{"formula": "Ni7Sn4", "sg": "P-6m2, hexagonal", "xc": "PET-OMat-S (machine-learned potential)", "bulk modulus B_0 [GPa]": 137}
{"formula": "BMn3", "sg": "Cmcm, orthorhombic", "xc": "DFT (PBE)", "remark": "doubtful", "bulk modulus B_0 [GPa]": 300}